Calculated properties

vdW-DF-cx run on cubic titanium dioxide [Fm-3m, no. 225] finished: energy relative to the P21/c phase = 213.6 meV/atom
DFT-PBEsol run on Mg2CdZnSe4 [R-3m] finished: electron effective mass m* = 0.22 mₑ
DFT-PBEsol run on Zn2C [Fm-3m] finished: arithmetic mean of the Voigt and Reuss shear moduli = 84.87 GPa, aggregate Young's modulus Y (VRH) = 214.4 GPa, single-crystal elastic constant C11 = 314.8 GPa, single-crystal elastic constant C12 = 68.91 GPa, single-crystal elastic constant C44 = 65.98 GPa, ν_VRH = 0.263
rev-vdW-DF2 run on hexagonal boron arsenide [P63/mmc, no. 194], -1.5% (0001) biaxial strain finished: lattice strain perpendicular to the (0001) planes = -0.020 %
optB88-vdW run on graphite (C) [P63/mmc], +1% biaxial strain in the (0001) plane, other dimensions held finished: minimum optical phonon frequency ω_min at the Γ point (imaginary modes negative) = 65.65 1/cm
DFT-PBEsol run on GeSc2Se2Te2 [I-4m2], +1.5% biaxial strain in the (001) plane finished: lattice strain perpendicular to the (001) planes = -0.277 %
DFT (LDA) run on rhombohedral ordered Mg0.5Cd0.5SnO3 [R3, no. 146] finished: directional harmonic mean hole mass ⟨1/m_h*⟩⁻¹ = 2.054 mₑ
DFT-PBE run on rhombohedral PbBaOS [R3m, no. 160] finished: ΔE_f = -1.49 eV per atom
PBE+D3(BJ) run on rhombohedral BiSb3Se2Te4 [R3m, no. 160], +3% (0001) biaxial strain finished: ΔE vs. the undeformed cell = 11.77 meV/atom, average in-plane stress (σ_xx + σ_yy)/2 (tensile > 0) = 2.026 GPa
DFT-PBE run on RhCoPt2 [C2/m], -1% uniaxial strain along [001] finished: net spin moment = 0.79 μB/atom
DFT-r2SCAN run on tetragonal Al3Co [P4/mmm, no. 123], +0.8% (001) biaxial strain (remark: without LO-TO splitting) finished: top zone-centre optical mode = 323 1/cm
PBE+D3(BJ) run on SbNbS4 [P-6m2], +1% biaxial strain in the (0001) plane (remark: without LO-TO splitting) finished: top zone-centre optical mode = 365 1/cm
PET-OMAD-S (machine-learned potential) run on orthorhombic MoTiN [Imma, no. 74], -1% axial strain in the [010] direction finished: ΔE vs. the undeformed cell = 1.225 meV/atom, uniaxial tensile stress (negative in compression) = -3.349 GPa
DFT-PBEsol run on tetragonal CuGe2 [I4/mmm, no. 139] finished: near-Fermi-level density of states (DOS, window half-width ≈ 0.2 eV) = 0.401 states/eV per atom, average v_F = 9.667 10⁵ m/s, energy relative to the Fmmm phase = 146.6 meV/atom
DFT-PBEsol run on B2 CoFe [Pm-3m] finished: net spin moment = 2.26 μB/atom [experimental value: saturation moment per atom = 2.4 μB (nearly complete atomic order)]
GFN1-xTB (tight binding) run on hexagonal tungsten disulfide [P63/mmc, no. 194], +2% (0001) biaxial strain finished: theoretical band gap = 1.40 eV [experimental value: unstrained WS2 (P63/mmc): band gap = 1.32 eV (indirect, bulk)]